Calculated properties

Task: estimate the PBEsol result for KNaHgTe2 (I-4m2) (remark: without LO-TO splitting).
Answer: top zone-centre optical mode 200 cm⁻¹

Task: estimate the r2SCAN result for K3AlP2 (Ibam) (+2.4% biaxial strain in the (001) plane) (remark: without LO-TO splitting).
Answer: top zone-centre optical mode 366 cm⁻¹

Task: estimate the HSE06 result for Al2Pt4ScTi (P4/mmm, no. 123) (remark: without LO-TO splitting).
Answer: top zone-centre optical mode 308 cm⁻¹

Task: estimate the PBEsol result for Cu2GaS4Y (I-4, no. 82) (in the unit cell of Cu2InGaS4) (remark: without LO-TO splitting).
Answer: top zone-centre optical mode 366 cm⁻¹